Simulation summary

transition-state theory on rev-vdW-DF2//r2SCAN+rVV10 run on bare W(110), reaction [C6H5FN]* + HfCl4 → Cl* + [C6H5FN]HfCl3* at a full inhibitor layer of FC6H4NH2 (bound by FC6H4NH2 → C6H5NF* + ½ H2; 2.7 per nm²), 1.48 nm² cell, gas at 10 Pa (remark: not checked against measurements; an unconfirmed saddle; other bonds change too; the product can fall back, so it assumes a further step that takes 1 s; the true top may be higher; with estimated vibrations) finished: log₁₀ of the net reaction rate per surface site (s⁻¹) at 150 °C, side reactions ignored = 4.2
transition-state theory on r2SCAN+rVV10 run on amorphous HfO2 with 6.7 OH per nm², carrying the product of O-H* + Ru(dmpd)2 → O-Ru(dmpd)* + Hdmpd, H2 adsorbed, 1.19 nm² cell, gas at 10 Pa (remark: not checked against measurements; one patch of a glass that a learned potential made; the precursor's own reaction is doubtful) finished: log10 of the equilibrium fractional coverage by the intact molecule at 250 °C, ignoring reactions = -7.4
HSE06-D3(BJ)//r2SCAN+rVV10 run on non-crystalline SiO2 with 4.1 surface OH groups per square nanometer, tricarbonyl(trimethylenemethane)ruthenium adsorbed on a full inhibitor layer of phenol (bound by phenol + OH* → C6H5O* + H2O; 4.1 per nm²), less one molecule per cell,, 1.45 nm² periodic slab model (remark: not checked against measurements; one patch of a glass that a learned potential made; the slab has a lower form) finished: molecular ΔE_ads (negative for binding) = -0.67 eV
r2SCAN+rVV10 run on clean TiN(100) surface, inhibitor layer of acetone (bound by acetone → C3H5O* + ½ H2), grafting density 0.6 molecules/nm², 1.78 nm² simulation cell finished: E_vac − EF = 2.95 eV